DFT results

Crystal, Case, Functional, Remark, Result
"monoclinic HfO₂(001) surface after amination, with 3.8 bridging NH₂ per nm² and 3.8 bridging OH per nm²", "band of the O-H stretch of hydrogen-bonded OH bonded to two Hf (3 modes per cell) at the reacting site before the step N-H* + HfCl4 → N-HfCl3* + HCl, 1.1 nm² cell", r2SCAN+rVV10, not checked against measurements, surface-normal component of the infrared intensity per cell 4.7 km/mol
α-quartz SiO2(0001) with 9.7 geminal silanols per nm², "etch step (*O)SiF3 + HF(g) + NH3(g) → *OH + NH3(g) + SiF4(g) (HF breaking the last Si-O back bond, with NH3 as the proton's relay; once the site has reacted with 1 HF), 1.44 nm² cell", ωB97M-V//r2SCAN+rVV10, not checked against measurements, "ΔE (separated reactants → separated products) -0.17 eV; reaction energy before product desorption, relative to the separated reactants -1.31 eV; total desorption energy of both gaseous products 1.14 eV"